Calculated properties

| Compound | Symmetry | Functional | Result | measured |
|---|---|---|---|---|
| ReB2-type MnB2 | P63/mmc | revTPSS | mass per unit volume 5.61 g/cc; density of states at the Fermi level 0.30 per eV per atom | MnB2 (P6/mmm): density 5.3 g/cm³ |
| Ca3Mg6SnGeSi3 | P4mm | r²SCAN | mass per unit volume 2.78 g/cc; energy relative to the most stable decomposition products 30 meV/atom; E_coh 3.12 eV atom⁻¹; density of states at the Fermi level 0.15 per eV per atom | - |
| SrCa2LaIr | P4/mmm | r²SCAN | mass per unit volume 4.25 g/cc; energy relative to the most stable decomposition products 21 meV/atom; E_coh 3.73 eV atom⁻¹; density of states at the Fermi level 0.54 per eV per atom | - |
| Ba₂TaO₄ | Pnma, No. 62 | r²SCAN | mass per unit volume 6.37 g/cc; E_coh 6.27 eV atom⁻¹; density of states at the Fermi level 0.03 per eV per atom | - |
| GdMnNi₂Cu₂ | Cmmm, No. 65 | r²SCAN | mass per unit volume 8.65 g/cc; energy relative to the most stable decomposition products 12 meV/atom; E_coh 4.30 eV atom⁻¹; density of states at the Fermi level 0.44 per eV per atom | - |
| BaCu₃₀O₁₆ | C222, No. 21 | r2SCAN+U | mass per unit volume 6.00 g/cc; energy relative to the most stable decomposition products 14 meV/atom | - |
| Ge₂Te₃ | R3̄m, No. 166 | rev-vdW-DF2 | mass per unit volume 6.44 g/cc; energy relative to the most stable decomposition products 49 meV/atom; density of states at the Fermi level 0.60 per eV per atom | - |
| Fe4RuSi5 | R-3m | GGA-PBEsol | mass per unit volume 7.22 g/cc; energy relative to the most stable decomposition products 37 meV/atom; density of states at the Fermi level 0.14 per eV per atom | - |
| Ta₂V₃Si | P6₃/mmc, No. 194 | r²SCAN | mass per unit volume 10.32 g/cc; energy relative to the most stable decomposition products 36 meV/atom; E_coh 6.14 eV atom⁻¹; density of states at the Fermi level 0.90 per eV per atom | - |
| MnFe₂O₅ | Cc, No. 9 | r2SCAN+U | mass per unit volume 5.08 g/cc; energy relative to the most stable decomposition products 27 meV/atom | - |
| ThTeSe₂ | P2₁/m, No. 11 | vdW-DF-cx | mass per unit volume 7.20 g/cc; energy relative to the most stable decomposition products 76 meV/atom | - |
| thallium bismuth selenide (TlBiSe₂) | Fd3̄m, No. 227 | r2SCAN+rVV10 | mass per unit volume 8.12 g/cc; energy relative to the most stable decomposition products 11 meV/atom; E_coh 3.07 eV atom⁻¹ | - |
| Y₁₁AlF₃₆ | P1, No. 1 | r²SCAN | mass per unit volume 4.79 g/cc; energy relative to the most stable decomposition products 46 meV/atom; E_coh 6.07 eV atom⁻¹ | - |
| lithium beryllium silicate (Li₂BeSiO₄) | C222₁, No. 20 | r²SCAN | mass per unit volume 2.65 g/cc; energy relative to the most stable decomposition products 7 meV/atom; E_coh 5.70 eV atom⁻¹ | Li2BeSiO4 (liberite, Pc): density 2.688 g/cm³ |
| zinc sulphide (ZnS) | P4₂/mnm, No. 136 | r²SCAN | mass per unit volume 3.93 g/cc; energy relative to the most stable decomposition products 51 meV/atom; E_coh 3.14 eV atom⁻¹ | ZnS (phase not stated): density 4.1 g/cm³ (Ag-activated, small amount), cohesive energy 3.16 eV per atom |
| NaCu₃S₃ | P6₃/mmc, No. 194 | r2SCAN+rVV10 | mass per unit volume 4.31 g/cc; energy relative to the most stable decomposition products 46 meV/atom; E_coh 3.74 eV atom⁻¹; density of states at the Fermi level 0.69 per eV per atom | - |
| DyBiSbAsSe₆ | P2₁/m, No. 11 | r2SCAN+rVV10 | mass per unit volume 6.13 g/cc; energy relative to the most stable decomposition products 50 meV/atom | - |
| PdH4 | I4/mmm | r²SCAN | mass per unit volume 5.38 g/cc; energy relative to the most stable decomposition products 475 meV/atom; E_coh 2.25 eV atom⁻¹; density of states at the Fermi level 0.11 per eV per atom | - |
| InPb2Bi | P4/mmm | r2SCAN+rVV10 | mass per unit volume 10.27 g/cc; energy relative to the most stable decomposition products 48 meV/atom; E_coh 2.82 eV atom⁻¹; density of states at the Fermi level 0.39 per eV per atom | - |
| FeCoNi₂ | P4/mmm, No. 123 | r²SCAN | mass per unit volume 8.89 g/cc; energy relative to the most stable decomposition products 23 meV/atom; E_coh 4.76 eV atom⁻¹; density of states at the Fermi level 0.58 per eV per atom | - |
| Sr₄Bi₂O | I4/mmm, No. 139 | r²SCAN | mass per unit volume 5.88 g/cc; energy relative to the most stable decomposition products -65 meV/atom; E_coh 3.80 eV atom⁻¹ | - |
| TiNb₄MoGa₂ | P4̄m2, No. 115 | r²SCAN | mass per unit volume 8.16 g/cc; energy relative to the most stable decomposition products 107 meV/atom; E_coh 5.46 eV atom⁻¹; density of states at the Fermi level 1.24 per eV per atom | - |
| Pt4Ge3As2Te3 | R3 | r2SCAN+rVV10 | mass per unit volume 10.63 g/cc; energy relative to the most stable decomposition products 39 meV/atom; E_coh 4.68 eV atom⁻¹ | - |
| Ga3AlN4 | Pmn21 | r²SCAN | mass per unit volume 5.45 g/cc; energy relative to the most stable decomposition products 2 meV/atom; E_coh 4.80 eV atom⁻¹ | - |
| V₆SiAs | Pm3̄, No. 200 | r²SCAN | mass per unit volume 6.57 g/cc; energy relative to the most stable decomposition products -6 meV/atom; E_coh 4.95 eV atom⁻¹; density of states at the Fermi level 1.11 per eV per atom | - |
| RbHfON | Pbca, No. 61 | r²SCAN | mass per unit volume 6.05 g/cc; energy relative to the most stable decomposition products 109 meV/atom; E_coh 5.72 eV atom⁻¹ | - |
| AgSi₂AsP₂ | Cc, No. 9 | r²SCAN | mass per unit volume 4.13 g/cc; E_coh 3.73 eV atom⁻¹ | - |
| ZnBe₅O₆ | P31m, No. 157 | r²SCAN | mass per unit volume 3.79 g/cc; E_coh 5.84 eV atom⁻¹ | - |
| BaMg₄Cd₂ | P4₂/mnm, No. 136 | r²SCAN | mass per unit volume 4.05 g/cc; energy relative to the most stable decomposition products 15 meV/atom; E_coh 1.76 eV atom⁻¹; density of states at the Fermi level 0.52 per eV per atom | - |
| AcPaO4 | R-3m | r²SCAN | mass per unit volume 9.69 g/cc; energy relative to the most stable decomposition products -113 meV/atom; E_coh 7.49 eV atom⁻¹ | - |
| K2MgH2F2 | I4/mmm | r²SCAN | mass per unit volume 2.33 g/cc; E_coh 3.26 eV atom⁻¹ | - |
| nickel dioxide (NiO₂) | Pnnm, No. 58 | r2SCAN+U | mass per unit volume 5.46 g/cc; energy relative to the most stable decomposition products 40 meV/atom | - |